DFT results

According to HISS, a neutral O vacancy (next to 1 Co, 2 Cr and 1 Fe) in CoCrFeO4 (Imma) (28-atom cell) (remark: not the ground state; doubtful: the run may have ended in a false, metastable or unconverged electronic or spin state) has a net spin moment of the cell of 42 μB.
According to hybrid DFT (HSE06), a Ba_Sr (q = 0) center in ordered Ba0.5Sr0.5Zn (R3m) (28-atom cell) has a density of states within about 0.4 eV of the Fermi level of 0.822 states/eV per atom.
According to vdW-DF2, a Rh_Co center in Ru2Ir9Co (P4/mmm) (1 in 4) has a density of states within about 0.4 eV of the Fermi level of 0.960 states/eV per atom and a spin polarisation near the Fermi level of -0.29 %.
According to DFT-PBEsol, Co5Ag3 (Imm2) has a longitudinal speed of sound in a polycrystal of 4.978 km/s, a transverse speed of sound in a polycrystal of 2.347 km/s and an elastic Debye temperature of 335.4 K.
At the PET-OMat-S (machine-learned potential) level, Ta6Mo2W3Co (Immm) shows a formation energy of -0.12 eV/atom.
According to DFT (r2SCAN), a H_O center in corundum-type vanadium(III) oxide (16.7% H) has a lattice constant a of 5.051 Å, a lattice constant c of 13.77 Å, a mean distance from the doped site to its 4 nearest neighbours of 2.040 Å and a change in volume per atom of 0.600 %.
At the DFT (r2SCAN) level, a Cs_i (q = 0) center in Cs3MnI5 (I4/mcm) (36-atom cell) shows a largest shift of a host atom of 1.735 Å.
According to DFT (r2SCAN), Zr3Ir2NiZn2Ga (Cm) has a lattice constant a of 7.113 Å, a lattice constant b of 12.41 Å and a lattice constant c of 3.376 Å.
At the hybrid DFT (HSE06) level, a Rh_Zn (q = 0) center (next to 4 Rh and 4 Zn) in Sr2Rh5Zn5 (Pmmm) (24-atom cell, from the pure elements) (remark: doubtful: it includes the strain energy of another functional's geometry) shows a formation energy of 0.49 eV.
At the DFT (LDA) level, a Zr_In center in copper indium telluride (I-42d) (1 in 10) (remark: doubtful: the moment doesn't fit the electron count, so bands are partly filled on this k-mesh) shows a net spin moment of the cell of 0.750 μB and a largest spin moment on one atom of 0.600 μB.
At the r2SCAN+rVV10 level, a Cu_Ru center in Ru2Al3 (I4/mmm) (1 in 10) shows a density of states within about 0.4 eV of the Fermi level of 0.251 states/eV per atom.
According to DFT (r2SCAN), Ge7C (Pmm2) has a density of states within about 0.4 eV of the Fermi level of 0.062 states/eV per atom.